* Bi2Mn2Te5 [P-3m1, No. 164]: r2SCAN calculated least direct gap 1.42 eV
* Sc2ClF5 [Imm2, No. 44]: HSE06 calculated least direct gap 6.26 eV
* magnesium cyanamide [R-3m, No. 166]: r2SCANh calculated least direct gap 5.89 eV, density 2.47 g/cm³, energy above competing phases -316 meV/atom
* HgSeS2 [C2, No. 5]: HSE06 calculated least direct gap 2.18 eV
* KMg4Sb3 [R-3m]: PBE calculated least direct gap 0.70 eV
* K2NaVO4 [I-4]: HSE06 calculated least direct gap 5.53 eV
* rubidium hydrosulfide [P4/nmm, No. 129]: HSE06 calculated least direct gap 4.37 eV
* erbium iodide [R-3, No. 148]: r2SCAN+rVV10 (remark: 4f levels left out) calculated least direct gap 3.46 eV
* NaTl3Se4 [I422]: HSE06 calculated least direct gap 1.68 eV
* Pd5Br2Cl8 [P-1]: HSE06 calculated least direct gap 2.05 eV
* ZnGaZrN3 [R3m, No. 160]: HSE06 calculated least direct gap 3.40 eV
* (AsHCl2)(PHCl2) [P1, No. 1]: r2SCAN+D4 calculated least direct gap 3.42 eV
* Nd2MoO4(SeO3)2 [P-1, No. 2]: r2SCAN (remark: 4f levels left out) calculated least direct gap 3.61 eV
* Cu2ZnGa2S5 [C222, No. 21]: HSE06 calculated least direct gap 2.19 eV
* NaVF3 [R-3, No. 148]: r2SCAN+U calculated least direct gap 2.63 eV
* Na2Li2Sn3S8 [P-4, No. 81]: HSE06 calculated least direct gap 3.00 eV